Calculated properties

formula	case	method	d_min(Ti-Al) [Å]	normal expansion relative to the clean grain boundary [Å]
Ti at the [1-10] Σ19 (331) symmetric tilt GB in fcc Al	replacing Al, 1.15 solute atoms per nm²	r²SCAN	2.75	0.03